1. boron nitride (space group F-43m, No. 216), C-for-B substitution next to the B vacancy, charge 0, spin 1, about Cs symmetry, nucleus: B with 4 N at 1.51 to 1.60 Å, 4.01 Å from the atom with the most spin, mean of 2 alike: r2SCAN on HSE06 geometries (remark: in a test radical the isotropic part was over 25% off the all-electron value) isotropic ¹¹B hyperfine coupling a -9.09 MHz, axial ¹¹B hyperfine coupling b (A∥ = a + 2b) 1.38 MHz